Calculated properties

Task: estimate the binary-encounter-Bethe (BEB) theory on G0W0 levels//ωB97X-D3(BJ) result for gaseous FNO2 (name: nitryl fluoride) (remark: not checked against measurements).
Answer: total electron ionization cross section at 200 eV 4.98 Å², total electron ionization cross section at 500 eV 3.27 Å² and total electron ionization cross section at 1000 eV 2.08 Å²